DFT results

[band alignment (HSE06, as a correction to r²SCAN+rVV10)] tetragonal TmOBr (001) surface (space group P4/nmm): HSE06 driving force for photocatalytic H₂ evolution at pH 7 = 1.74 eV, depth of the valence band edge below the water oxidation level at pH 7 with the HSE06 hybrid functional = 2.53 eV, HSE06 limiting driving force for water splitting at pH 7 on the most stable surface = 1.74 eV
[band alignment (HSE06, as a correction to r²SCAN+rVV10)] BiTaO4 (space group Pnna), (010) surface: HSE06 driving force for photocatalytic H₂ evolution at pH 7 = 2.62 eV, depth of the valence band edge below the water oxidation level at pH 7 with the HSE06 hybrid functional = 0.69 eV, HSE06 limiting driving force for water splitting at pH 7 on the most stable surface = 0.69 eV
[band alignment (HSE06, as a correction to r²SCAN+rVV10)] stannite Cu2CdSiTe4 (space group I-42m), (001) surface: HSE06 driving force for photocatalytic H₂ evolution at pH 7 = 0.50 eV, depth of the valence band edge below the water oxidation level at pH 7 with the HSE06 hybrid functional = -0.32 eV, HSE06 limiting driving force for water splitting at pH 7 on the most stable surface = -0.32 eV
[band alignment (HSE06, as a correction to r²SCAN+rVV10)] orthorhombic BiGaO₃ (010) surface (space group Pcca) (remark: about 1.9 eV less on a face of like energy): HSE06 driving force for photocatalytic H₂ evolution at pH 7 = 1.83 eV